Calculated properties

1. VReS4, sheet, +2% biaxial strain in its plane: AM05 average electron effective mass 0.50 m₀
2. tetragonal MoWO6 (P4/n, no. 85): PBE (remark: doubtful) average electron effective mass 0.24 m₀
3. trigonal CuNa2ClBr2 (P3m1, no. 156): RPBE+D3 average electron effective mass 0.33 m₀
4. trigonal ZnMg2O3 (P-3m1, no. 164), biaxially strained by +2% in the (0001) plane: revTPSS average electron effective mass 0.28 m₀
5. monoclinic NaGeI3 (P21/m, no. 11): LDA average electron effective mass 0.43 m₀
6. orthorhombic Sn5Ge3O8 (Imm2, no. 44), biaxially strained by +1.5% in the (001) plane: r2SCAN+rVV10 average electron effective mass 0.26 m₀
7. glaserite-type K3NaSe2O8 (P-3m1), -3% uniaxial strain along [1-100]: PBEsol average electron effective mass 0.55 m₀
8. Y6ScInN8 (C2/m): PBEsol average electron effective mass 0.26 m₀
9. tetragonal YLaMgO4 (I4mm, no. 107), at 4 gigapascals: PBEsol average electron effective mass 0.52 m₀
10. monoclinic Cd4SSe2Te (Cm, no. 8), uniaxial strain ε = -2% along [010]: AM05 average electron effective mass 0.06 m₀
11. monoclinic HfSc6MgO12 (C2, no. 5), (001) plane strained biaxially by -1.5%, remaining dimensions unchanged: PBE average electron effective mass 0.70 m₀
12. bixbyite In2O3 (Ia-3, no. 206), biaxially strained by -3% in the (001) plane: r2SCAN average electron effective mass 0.21 m₀ [experiment: unstrained In2O3 (Ia-3): electron mass = 0.3 m_e (density-of-states)]
13. CdHg2Zn2S5 (Imm2), +0.75% biaxial strain in the (010) plane: PBE+D3(BJ) average electron effective mass 0.08 m₀
14. orthorhombic ZrGeO4 (Pmn21, no. 31), (100) plane strained biaxially by +3%, remaining dimensions unchanged: MS2 average electron effective mass 0.34 m₀
15. trigonal Zn3HgTe4 (P3m1, no. 156): r2SCAN average electron effective mass 0.08 m₀
16. CuInBr4 (C2/m), on the lattice of CuGaBr4: PBE+D3(BJ) (remark: doubtful) average electron effective mass 0.78 m₀